Calculated properties

Crystal  Space group  Case  Theory  Remark  Result
CaH2F4  Fddd  (010) surface, 5.0 Å film  DFT (LDA)  -  calculated E_g (direct) 7.182 eV
Y3Cu  P4/mmm  (110) surface, 4.9 Å film  MACE-MPA-0 (machine-learned potential)  -  specific surface energy 0.81 J m⁻²
Y2GeMoO8  I-4  gallium dopant on a germanium site, 1/4 substitution  DFT-r2SCAN  -  cell length a 5.103 Å; c-axis lattice parameter 11.06 Å; mean distance between the dopant and its 4 nearest neighbours 1.864 Å; ΔV_atom/V_atom 0.638 %
1T-SiTe2  -  lead dopant on a silicon site, 1/9 substitution  SevenNet-l3i5 (machine-learned potential)  doubtful: it includes the strain energy of another functional's geometry  ΔE_sub -0.01 eV